DFT results

Task: estimate the DFT (LDA) result for ZrSnO4 (space group Cmmm) (at 2 GPa).
Answer: volume 12.0 Å³/atom

Task: estimate the DFT-r2SCAN result for CaGa₂Al₂ (space group P4/nmm, tetragonal).
Answer: density of states within about 0.2 eV of the Fermi energy 0.197 states/eV per atom

Task: estimate the PET-OMAD-S (machine-learned potential) result for RuRh (space group P4/mmm, tetragonal).
Answer: volume 13.4 Å³/atom

Q: What does PET-OMat-S (machine-learned potential) give for LiY₂AuO₂Te₂ (space group P4̄m2, tetragonal) (+1.6% strain applied along the [100] axis) (remark: without LO-TO splitting)?
A: The top zone-centre optical mode is 456 1/cm.

Task: estimate the DFT-r2SCAN result for Cs2HgSnSe4 (space group I-4).
Answer: ΔHf -0.88 eV per atom

Q: What does Stillinger-Weber (force field) give for CdHgZn₂Se₄ (space group P3m1, trigonal) (applied [112̄0]–[11̄00] shear of +4.5%)?
A: The E_strain is 4.812 meV per atom and the shear component of the stress tensor is 1.345 GPa.

Q: What does GFN1-xTB (tight binding) give for Zr2Se (space group P63/mmc) (remark: doubtful: it relaxed to a cell whose proportions differ from the given one's by over 8%; without LO-TO splitting)?
A: The top zone-centre optical mode is 151 1/cm.

Q: What does rVV10 give for HfSe₂I₂ (space group C2/m, monoclinic)?
A: The volume is 32.6 Å³/atom.

Task: estimate the EV93 result for zinc blende SiGe (space group F4̄3m, cubic).
Answer: computed lowest direct bandgap 2.117 eV

Q: What does DFT-PBEsol give for Ti₆IrBi (space group Pm3̄, cubic)?
A: The lowest zone-center optical phonon frequency (negative if imaginary) is 95.76 1/cm.

Q: What does DFT-r2SCAN give for TiAu4 (space group I4/m) (+1.5% uniaxial strain along [100])?
A: The lowest zone-center optical phonon frequency (negative if imaginary) is 63.99 1/cm.

Q: What does DFT (LDA) give for full-Heusler CrCo₂Al ((001) in-plane biaxial strain of +1%)?
A: The net magnetic moment μ is 0.75 μ_B/atom.
In the lab, unstrained CrCo2Al (Fm-3m) shows a saturation moment per atom of 0.388 μB.